First-principles data

Task: estimate the r2SCAN result for a Zn atom (bonded to 5 O; 2.83 Å from the defect) at interstitial H (charge -1; as H on metal; nearest metals Zn at 1.7 Å, Zn at 1.9 Å, Zn at 2.3 Å, Zn at 2.8 Å and Zn at 3.0 Å) in Ga-Zn-O in the amorphous phase (Ga:Zn at. ratio 1:1) (remark: not checked against measurements; a learned potential made the glass; usually not the lowest form at this charge; includes a lasting rearrangement of the glass; without the cell's charged background, about 0.2 eV higher per unit of positive charge; with the core hole its sign may differ).
Answer: initial-state Zn 1s binding-energy shift (relative to its element's mean in the defect-free film) -0.38 eV and initial-state Zn 1s binding-energy shift (relative to the same atom without the defect) 0.23 eV

Q: What does CCSD(T)//ωB97X-D3(BJ) give for the gas-phase dissociation AuI2 → AuI + I (remark: not checked against measurements)?
A: The bond dissociation energy at 0 K is 1.77 eV.